DFT results

Ga4SnTe9 [P4]
functional: r2SCAN+rVV10
theoretical density: 5.81 g/cm3
ΔE vs. competing phases: 25 meV per atom
cohesive energy Ec: 3.02 eV per atom

AlB6Sc2 [P6/mmm]
functional: r²SCAN
theoretical density: 3.55 g/cm3
ΔE vs. competing phases: 62 meV per atom
cohesive energy Ec: 6.05 eV per atom
D(EF): 0.23 per eV per atom

AgBe3AlTe5 [P1]
functional: r2SCAN+rVV10
theoretical density: 5.26 g/cm3
ΔE vs. competing phases: 27 meV per atom
cohesive energy Ec: 3.52 eV per atom

Ga2Ir3S2 [R-3m]
functional: r2SCAN+rVV10
theoretical density: 11.61 g/cm3
ΔE vs. competing phases: 159 meV per atom
cohesive energy Ec: 5.34 eV per atom
D(EF): 0.50 per eV per atom

HfLa2NiO6 [P21/c]
functional: r2SCAN+U
theoretical density: 7.76 g/cm3
ΔE vs. competing phases: 9 meV per atom

NaRb2S3SbSe [Cm]
functional: r2SCAN+rVV10
theoretical density: 3.51 g/cm3
ΔE vs. competing phases: 6 meV per atom
cohesive energy Ec: 3.21 eV per atom

Y4ZrN5 [I4/m]
functional: r2SCAN+rVV10
theoretical density: 6.17 g/cm3
ΔE vs. competing phases: 9 meV per atom
cohesive energy Ec: 6.78 eV per atom
D(EF): 0.14 per eV per atom

Sc3ZnO [Pm-3m]
functional: r²SCAN
theoretical density: 4.37 g/cm3
ΔE vs. competing phases: -53 meV per atom
cohesive energy Ec: 4.80 eV per atom
D(EF): 0.42 per eV per atom

BaGa2Zn2 [I4/mmm], no spin
functional: r²SCAN
theoretical density: 6.19 g/cm3
cohesive energy Ec: 2.52 eV per atom
D(EF): 0.389 per eV per atom

P2V [C2/m]
functional: r²SCAN
theoretical density: 4.59 g/cm3
ΔE vs. competing phases: -4 meV per atom
cohesive energy Ec: 4.47 eV per atom
D(EF): 0.11 per eV per atom
expt.: density = 4.557 g/cm³ (X-ray)

Na7Ca2Pd [P4/nmm]
functional: r²SCAN
theoretical density: 1.68 g/cm3
ΔE vs. competing phases: 24 meV per atom
cohesive energy Ec: 1.72 eV per atom
D(EF): 0.43 per eV per atom

Zn2SbI [I-42d]
functional: r²SCAN
theoretical density: 5.08 g/cm3
ΔE vs. competing phases: 20 meV per atom
cohesive energy Ec: 1.97 eV per atom

Li4O5Te [I4/m]
functional: r²SCAN
theoretical density: 4.27 g/cm3
ΔE vs. competing phases: 21 meV per atom
cohesive energy Ec: 4.16 eV per atom

Al5PSb4 [R3m]
functional: r2SCAN+rVV10
theoretical density: 3.97 g/cm3
ΔE vs. competing phases: 55 meV per atom
cohesive energy Ec: 3.63 eV per atom

ScTe3 [P21/m]
functional: r²SCAN
theoretical density: 5.69 g/cm3
ΔE vs. competing phases: 109 meV per atom
cohesive energy Ec: 3.50 eV per atom
D(EF): 0.29 per eV per atom

AuPbY [F-43m]
functional: r2SCAN+rVV10
theoretical density: 10.59 g/cm3
ΔE vs. competing phases: -87 meV per atom
cohesive energy Ec: 4.56 eV per atom
D(EF): 0.04 per eV per atom

HOTl [R3m]
functional: optB86b-vdW
theoretical density: 6.70 g/cm3
ΔE vs. competing phases: 54 meV per atom
expt.: HOTl (phase not stated): density = 7.44 g/cm³ (298 K)

LaInBiAs [P21/m]
functional: r2SCAN+rVV10
theoretical density: 7.93 g/cm3
ΔE vs. competing phases: 114 meV per atom
cohesive energy Ec: 3.94 eV per atom
D(EF): 0.23 per eV per atom

I2SbScTe2 [C2/m]
functional: r2SCAN+D4
theoretical density: 5.03 g/cm3
ΔE vs. competing phases: 42 meV per atom

As4FeMn5 [C2/m]
functional: r²SCAN
theoretical density: 6.46 g/cm3
ΔE vs. competing phases: 22 meV per atom
cohesive energy Ec: 3.60 eV per atom
D(EF): 0.39 per eV per atom

MnSi [P4/mmm]
functional: r²SCAN
theoretical density: 6.20 g/cm3
ΔE vs. competing phases: 166 meV per atom
cohesive energy Ec: 4.11 eV per atom
D(EF): 0.51 per eV per atom
expt.: MnSi (P213): density = 5.826 g/cm³ (X-ray)

Li2S3Sn2 [R-3m]
functional: r2SCAN+rVV10
theoretical density: 3.96 g/cm3
ΔE vs. competing phases: 93 meV per atom
cohesive energy Ec: 3.62 eV per atom

HfZrRuPtSb2 [Pmm2]
functional: r²SCAN
theoretical density: 10.62 g/cm3
ΔE vs. competing phases: 3 meV per atom
cohesive energy Ec: 5.84 eV per atom

Co4MnZn2Zr [R-3m]
functional: r²SCAN
theoretical density: 8.26 g/cm3
ΔE vs. competing phases: 131 meV per atom
cohesive energy Ec: 3.93 eV per atom
D(EF): 0.41 per eV per atom